First-principles data

Compound & Space group & System & Theory & Remark & Isotropic hyperfine parameter a for zirconium-91 [MHz] \\
\hline
monoclinic ZrO$_{2}$ & P2$_{1}$/c, no. 14 & native Zr interstitial (Zr$_\text{i}$), charge +3, spin 1/2, about C1 symmetry, nucleus: Zr with 7 O at 2.03 to 2.38 Å and 1 Zr at 2.57 Å, part of the defect and with the most spin & HSE06 hybrid DFT & hardly checked against measurements for such a metal; much of the isotropic part may be the PAW potential's error; the isotropic part is numerically unsure by about 3 MHz; the orbital term is left out, and may be large; the isotropic part lacks core polarization & 37.7 \\
HfZrO4 & Pc & Si on Hf's site, polar orthorhombic phase, Hf and Zr in alternate (001) planes, charge +1, spin 1/2, about C1 symmetry, nucleus: Zr with 7 O at 2.10 to 2.22 Å, 2.14 Å from the atom with the most spin & HSE06 hybrid DFT & the isotropic part is numerically unsure by about 3 MHz; the isotropic part lacks core polarization & 8.90 \\